{"compound": "Sn₄SeS₄", "space_group": "I4/m, #87", "method": "r2SCAN meta-GGA", "theoretical density [g/cm^3]": 4.980, "avg. NN distance r_NN [Å]": 2.690, "lattice parameter along the a axis [Å]": 9.016, "lattice parameter c [Å]": 5.595, "average distance from S to its 4 nearest neighbors [Å]": 2.779, "average distance from Se to its 4 nearest neighbors [Å]": 2.827}
{"compound": "ordered Cs₀.₇₅K₀.₂₅AcCl₄", "space_group": "R-3m, #166", "method": "HSE06 hybrid DFT", "theoretical density [g/cm^3]": 3.886, "avg. NN distance r_NN [Å]": 3.042, "lattice parameter along the a axis [Å]": 10.46, "lattice parameter c [Å]": 25.89, "average distance from K to its 8 nearest neighbors [Å]": 3.312, "average distance from Cs to its 8 nearest neighbors [Å]": 3.446}